Crystal & Space group & Case & Theory & Remark & Result \\
\hline
AlN2Sc & P-4m2, No. 115 & at a pressure of 8 GPa & vdW-DF2 & - & cell volume per atom 12.6 Å3/atom \\
CoFeRhSi & F-43m, No. 216 & - & PBEsol+DMFT & - & highest long-lived on-site d-electron moment in the paramagnetic (PM) phase 2.693 μB; maximum equal-time d-shell moment 2.855 μB \\
LiP3Si2 & Imm2, No. 44 & [001]–[100] shear strain: +1.5% & hybrid DFT (HSE06) & without LO-TO splitting & highest Γ-point phonon frequency 536 cm-1 \\
PbRb2S4Th & P2/m, No. 10 & - & DFT (PBEsol) & - & hole effective mass (harmonic mean over directions) 0.572 m_e; modulus of rigidity (Hill average) 21.89 GPa; E_Hill 55.51 GPa; Poisson's ratio (Hill) 0.268; aggregate compressional wave velocity VP 3.631 km/s; transverse sound velocity vt of the polycrystalline aggregate 2.045 km/s \\
AuBiOSe & Cmme, No. 67 & lattice parameters set to YAuOSe values & DFT (PBEsol) & without LO-TO splitting & highest Γ-point phonon frequency 419 cm-1 \\
HfS2Se4Zr2 & P3m1, No. 156 & under biaxial strain of +1.5% in the (0001) plane, other dimensions fixed & PBE0 & - & calculated smallest direct gap 2.397 eV \\
F6MnSn & P-1, No. 2 & - & PBEsol+SOC & not the ground state & max. atomic spin moment ms 4.561 μB; magnitude of the largest atomic orbital magnetic moment 0.000 μB \\
CoF6Pt & R-3, No. 148 & +1.6% biaxial strain parallel to (10-10) & DFT (r2SCAN) & - & lowest optical-branch frequency at the BZ center (negative for an imaginary mode) 138.1 cm-1 \\
H4SeTe3Tl4 & P1, No. 1 & - & HSE06+D3 & doubtful: the cell and its end members may not have kept one structure & TlHSe–TlHTe mixing energy (P-1 endmembers as reference) 3.748 meV atom⁻¹ \\
W2Ru5Cu & Amm2 & - & DFT (r2SCAN) & - & intrinsic resistivity at 300 K 31.1 micro-ohm cm \\
C6La2Rh3Y & C2, No. 5 & - & SG4 & doubtful: it includes the strain energy of another functional's geometry & formation energy per atom -0.31 eV atom⁻¹ \\
Cd3Hg2Zn3S8 & P3m1 & -3% biaxial strain in the (0001) plane & PET-MAD-S 1.6+D3(BJ) (machine-learned potential) & - & ΔE vs. the undeformed cell 13.23 meV atom⁻¹; direction-averaged in-plane stress σip (positive for tension) -3.184 GPa \\
AuCu2Zn & Pmmm & - & optB88-vdW & doubtful: it includes the strain energy of another functional's geometry & formation energy per atom -0.07 eV atom⁻¹ \\
Ag2BeSe2SnTe2 & C2, No. 5 & - & DFT (PBEsol) & - & cell volume per atom 26.5 Å3/atom \\
S6Se2Sn3Zr & R-3m, No. 166 & - & DFT (PBEsol) & - & cell volume per atom 24.0 Å3/atom \\
CsLi2O4RbZn2 & C222, No. 21 & - & DFT (r2SCAN) & - & distance from cesium to the furthest atom in its first coordination sphere 3.858 Å \\